First-principles data

Compound, Case, Functional, Remark, Quadrupole coupling eQVzz/h of ⁶⁹Ga [MHz], Field-gradient asymmetry η, Net spin on the atom (in its Voronoi cell) [electrons], Net s spin on the atom (in its PAW sphere) [electrons], Net p spin on the atom (in its PAW sphere) [electrons], Net d spin on the atom (in its PAW sphere) [electrons]
GaN, "Rh interstitial, charge 0, spin 1/2, about C1 symmetry, nucleus: Ga with 4 N at 1.85 to 1.95 Å, 3.52 Å from the atom with the most spin", HSE06 hybrid DFT, -, -16.8, 0.10, 0.011, 0.003, 0.006, 0.004
β-Ga2O3, "substitutional C impurity at the O site next to a substitutional S impurity at the O site, charge +1, spin 1/2, on the O site with 3 Ga at a mean 1.91 Å and the O site with 3 Ga at a mean 1.91 Å, about C1 symmetry, nucleus: Ga with 5 O at 1.92 to 2.02 Å, 2.64 Å from the atom with the most spin", HSE06 hybrid DFT, this charge is never the stable one, 32.8, 0.28, 0.028, 0.002, 0.007, 0.005